Computed values

* O dangling bond (backed by one Si) with Cl in place of the O near the interface of amorphous SiO2 on monolayer MoS2, 1.5 Å into the amorphous SiO2 from interface 1: HISS (remark: one site in one model; not checked against measurements) passivation reaction energy (negative if exothermic) exchanging atoms with Cl2 molecules and O2 molecules (Fermi level at mid-gap of monolayer MoS2) -0.24 eV